Computed values

Si displaced from its lattice site in Si strained by +2.5% by PBEsol with the dimer method -> recombination barrier 0.789 eV
In recoil in GaP under +2% strain by PBEsol with the dimer method -> recombination barrier 0.187 eV
Cd recoil in GaAs under −2.5% strain by PBEsol with the dimer method -> recombination barrier 0.392 eV
Sn recoil in GaSb under −1.15% strain by PBEsol with the dimer method -> recombination barrier 0.948 eV